Al–Gd co-doped polar o-phase Hf$_{0.5}$Zr$_{0.5}$O$_2$ (Pca2_1) with Al on 6.25% and Gd on 6.25% of cation sites, compensated by vacancies on 3.12% of O sites, at zero stress, single quasirandom Hf$_{14}$Zr$_{14}$Al$_2$Gd$_2$O$_{62}$ supercell without domain walls, tensor axes: 1 long axis, 3 along P (P = 0 in fluorite) | DFT (PBEsol) (remark: not checked against measurements) | piezoelectric constant e31: -0.49 C/m² | piezoelectric constant e32: -1.43 C/m² | piezoelectric constant e15: -0.22 C/m² | piezoelectric constant e24: 1.11 C/m²
MoF3 adsorbed on Si-terminated tetragonal MoSi2(112) | optB88-vdW//rev-vdW-DF2 (remark: the same calculation in rev-vdW-DF2 missed its lab check on binding energies) | harmonic free energy of adsorption at 10 Pa (200 °C): -1.99 eV | harmonic free energy of adsorption at 10 Pa (300 °C): -1.70 eV | harmonic free energy of adsorption at 10 Pa (400 °C): -1.41 eV